| compound | space group | system | theory | remark | work function [eV] |
|---|---|---|---|---|---|
| Ir2Co | - | thin film exposing the (110) face, about 9 Å thick ({100} on the underlying cubic axes) | MGGAC | doubtful | 5.19 |
| (1 0 0)-oriented tetragonal Ti2Ga3 surface | P4/m | 21.7 Å film | r²SCAN+SOC | - | 4.11 |
| (11-20)-oriented hexagonal Hf4C2AsTe surface | P-6m2 | 5.1 Å film | HSE06 | - | 3.81 |
| Ba2SrReO6 | C2/m | (010) surface, 6.0 Å film | HSE06 | - | 1.97 |
| Sc4PdZnGa2 | - | thin film exposing the (11-20) face, about 9 Å thick ({110} on the underlying cubic axes), with Al for the outermost Ga | HSE06 | - | 3.74 |
| (0 0 1)-oriented tetragonal V4Pd5 surface | I4/mmm | 7.4 Å film | r²SCAN+SOC | - | 4.33 |
| (11-20)-oriented rhombohedral YNi2CuGa4 surface | R-3m | 10.1 Å film | HSE06 | - | 4.26 |
| Pd5NiGeSi2 | Amm2 | (010) surface, 16.9 Å film | PBEsol | - | 4.78 |
| Ba2In | Pnma | (100) surface, 7.8 Å film | PBEsol | - | 2.33 |
| (1 0 0)-oriented monoclinic Zn2Ga2Al3 surface | C2/m | 22.8 Å film | LDA | - | 4.38 |
| (10-10)-oriented hexagonal La3PdGa3Ge2 surface | P-62m | 12.5 Å film | r²SCAN+SOC | - | 2.51 |
| Zr3Ga3Al | - | thin film exposing the (100) face, about 10 Å thick (on the ordered crystal's own axes) | LDA | - | 4.00 |
| Pd4Au3Sn | I4/mmm | (100) surface, 6.3 Å film | HSE12s | - | 4.85 |
| (1 0 0)-oriented tetragonal CeTiGe surface | P4/nmm | 10.0 Å film | LDA | doubtful | 3.51 |
| LaCoPdP2 | - | thin film exposing the (110) face, about 8 Å thick ({100} on the underlying tetragonal axes), with Ni for the outermost Co | HSE06 | - | 4.03 |
| (0 1 0)-oriented monoclinic Hf2RuSi2 surface | C2/m | 4.0 Å film | HSE06 | - | 4.36 |
| (1 0 1)-oriented tetragonal CaLa4Y surface | P4/mmm | 10.7 Å film | r²SCAN+SOC | - | 2.86 |
| (11-20)-oriented trigonal Ag4CuIn surface | P3m1 | 5.9 Å film | PBEsol | - | 4.34 |
| (1 1 1)-oriented cubic RuIr3 surface | Pm-3m | 11.0 Å film | r²SCAN | - | 5.38 |
| Mg2ScSn3 | - | thin film exposing the (100) face, about 9 Å thick ({110} on the underlying tetragonal axes), with In for the outermost Mg | r²SCAN-L | - | 3.96 |
| Rh3Pd | P4/mmm | (110) surface, 3.8 Å film | r²SCAN | - | 5.12 |
| (1 1 0)-oriented tetragonal TaNb2W3 surface | P4/mmm | 9.1 Å film | HISS+SOC | - | 4.90 |
| (1 1 0)-oriented tetragonal Rh5Pt surface | P4/mmm | 7.6 Å film | MS0 | - | 5.26 |
| Sc4HfNi5 | P4/mmm | (101) surface, 9.2 Å film | SOGGA | - | 3.70 |
| (1 1 0)-oriented tetragonal BaYPt2 surface | P4/mmm | 10.1 Å film | PBEsol | - | 2.62 |
| CaPtSiGe2 | I4mm | (100) surface, 8.7 Å film | PBEsol | - | 4.27 |
| hexagonal Mg2Ge (magnesium germanide) | P-62m | (10-10)-oriented surface, 6.2 Å film | HSE12 | - | 3.98 |
| (1 0 0)-oriented orthorhombic LaNi2SbN surface | Cmcm | 7.5 Å film | BLYP | doubtful | 3.27 |
| (1 0 0)-oriented orthorhombic Cu2GeSTe2 surface | Imm2 | 8.3 Å film | vdW-DF3-opt1 | - | 5.22 |
| SrAg3Ga | I4mm | (100) surface, 7.0 Å film | r²SCAN+SOC | - | 3.76 |
| (1 0 0)-oriented orthorhombic ZrMoGe surface | Pnma | 14.0 Å film | PBEsol | - | 3.21 |
| WAl | - | (001) film, about 11 Å thick, with Ga for the outermost Al | r²SCAN | - | 3.92 |